Simulation summary

formula	symmetry	system	method	magnetic moment per atom [μB/atom]
NiCu	C2/m	(100) surface, 12.1 Å thick film	GGA-PBEsol	0.17